First-principles data

monoclinic ordered Hf0.75Zr0.25O2 (P21); LDA; theoretical band gap 3.77 eV
rhombohedral TaHgS2 (tantalum mercury sulfide) (R-3m), (11-20) surface, 5.0 Å slab; PBEsol; surface energy 0.71 J/m2
orthorhombic PtPdSi2 (platinum palladium silicide) (Pmc21); PET-OMAD-S (machine-learned potential) (remark: without LO-TO splitting); highest zone-center phonon frequency 388 cm-1
monoclinic InGa2Al3N6 (indium gallium aluminum nitride) (Cm), neutral vacant nitrogen site (site 3 of 6), 24-atom simulation cell; PBE; mean outward shift of the defect site's first shell of neighbours -0.038 Å; largest shift of a host atom 0.161 Å
orthorhombic ordered W0.5Mo0.5Te2 (Pmn21), 2D sheet, 2 layers thick; PBE+D3(BJ); cleavage energy 0.59 J/m2
monoclinic Bi4AsTe3SeBr (Cm); PBE+D3(BJ); density 7.730 g/cm³; mean distance to the nearest neighbour 2.954 Å; lattice constant a 19.73 Å; lattice constant b 4.273 Å; lattice constant c 7.454 Å; β of the conventional cell 96.72 °
trigonal GeSSe (P3m1), 2D sheet, layer number N = 1; PBE+D3(BJ); cleavage energy 0.37 J/m2
Ca3GaAl2Sb (Imm2), (100) surface, 10.8 Å film; r2SCAN+D3(BJ)-ATM (remark: doubtful: it includes the strain energy of another functional's geometry); surface energy 0.91 J/m2
tetragonal caesium superoxide, (100) surface, 4.5 Å slab; PBE; work function 3.51 eV
orthorhombic LaScO3 (Pnma), Ti substituting for Sc, 25% Ti; PBEsol; lattice constant a 5.719 Å; lattice constant b 7.978 Å; lattice constant c 5.628 Å; mean distance from the doped site to its 6 nearest neighbours 2.032 Å; change in volume per atom -1.746 %
cubic indium monophosphide (F-43m), (110) surface, 10.3 Å slab; PBE+D3; ionization energy 5.10 eV; vs measured: ionisation energy = 5.68 eV (single crystal, (110) face, photoelectric threshold)
BN (F-43m), (110) surface, 5.1 Å film; r²SCAN; mean distance to the nearest neighbour 1.482 Å; distance between the film's outermost nuclei 3.814 Å; shortest distance between two atoms 1.456 Å
rhombohedral Li2TaNbO6 (lithium tantalum niobium oxide) (R3); BLYP (remark: doubtful: it includes the strain energy of another functional's geometry); energy of mixing from LiTaO3 and LiNbO3 in the R3c structure 2.363 meV/atom
tetragonal Nb-Co-Sn-Pb compound Nb2Co2SnPb (P-4m2); rSCAN; theoretical band gap 1.10 eV
Hg5Se4Te (I-4m2), (100) surface, 6.6 Å film; PBEsol; surface energy 0.22 J/m2
Fe3Co2 (Fmmm); PBEsol; lattice constant a 2.784 Å; lattice constant b 3.947 Å; lattice constant c 19.77 Å; density 8.725 g/cm³; mean distance to the nearest neighbour 2.407 Å; shortest distance between two atoms 2.406 Å